DFT results

rhombohedral Bi4TeSe2 (space group R-3m); r²SCAN+D4, with independent particles; extinction coefficient κ of the film at a wavelength of 193 nm: 1.36; n_film(193 nm): 0.96
rankinite (tricalcium disilicate); r²SCAN with the gap of HSE06, with independent particles; extinction coefficient κ of the film at a wavelength of 193 nm: 0.00; n_film(193 nm): 1.89
K4BeAs2 (space group R-3m); r²SCAN with the gap of HSE06, with independent particles; extinction coefficient κ of the film at a wavelength of 193 nm: 1.54; n_film(193 nm): 1.21
Sc3Rh4Hg (space group R-3m); r²SCAN, with independent particles; extinction coefficient κ of the film at a wavelength of 193 nm: 2.23; n_film(193 nm): 1.04; thickness for OD 3 at 193 nm: 50 nm
trigonal Fe5Sn (space group P-3m1); r²SCAN, with independent particles; extinction coefficient κ of the film at a wavelength of 193 nm: 1.62; n_film(193 nm): 1.91
hexagonal LaNi5In (space group P63/mmc); r²SCAN, with independent particles; extinction coefficient κ of the film at a wavelength of 193 nm: 1.90; n_film(193 nm): 1.10; thickness for OD 3 at 193 nm: 59 nm
tetragonal Ba2S3 (space group I41md); r²SCAN+U+rVV10 with the gap of HSE06, with independent particles; extinction coefficient κ of the film at a wavelength of 193 nm: 1.33; n_film(193 nm): 2.79
La2CdGe3 (space group Pnma); r²SCAN, with independent particles; extinction coefficient κ of the film at a wavelength of 193 nm: 2.18; n_film(193 nm): 1.15
hexagonal SrIn2Bi2 (space group P63/mmc); r²SCAN+rVV10, with independent particles; extinction coefficient κ of the film at a wavelength of 193 nm: 1.84; n_film(193 nm): 0.72; thickness for OD 3 at 193 nm: 63 nm
monoclinic Mg2CdSe3 (space group Cc); r²SCAN with the gap of HSE06, with independent particles; extinction coefficient κ of the film at a wavelength of 193 nm: 1.73; n_film(193 nm): 2.39
CaCoSi2O6 (space group C2/c); r²SCAN+U with the gap of HSE06, with independent particles; extinction coefficient κ of the film at a wavelength of 193 nm: 0.08; n_film(193 nm): 1.98
monoclinic Al3BN4 (space group Cm); r²SCAN with the gap of HSE06, with independent particles; extinction coefficient κ of the film at a wavelength of 193 nm: 0.20; n_film(193 nm): 2.67
black dioptase (copper metasilicate) (space group R-3); r²SCAN+U with the gap of HSE06, with independent particles; extinction coefficient κ of the film at a wavelength of 193 nm: 0.28; n_film(193 nm): 1.61
rhombohedral AlGeTe3 (space group R-3); r²SCAN with the gap of HSE06, with independent particles; extinction coefficient κ of the film at a wavelength of 193 nm: 2.61; n_film(193 nm): 1.81
orthorhombic HfCrSi (space group Pnma); r²SCAN, with independent particles; extinction coefficient κ of the film at a wavelength of 193 nm: 1.90; n_film(193 nm): 2.10
cubic Ca6VO8 (space group Fm-3m); r²SCAN+U with the gap of HSE06, with independent particles; extinction coefficient κ of the film at a wavelength of 193 nm: 0.27; n_film(193 nm): 2.21